BaPbCl4 (P4/mmm) / SevenNet-0 (machine-learned potential) (remark: without LO-TO splitting) / highest-frequency Γ mode without LO–TO splitting 177 cm-1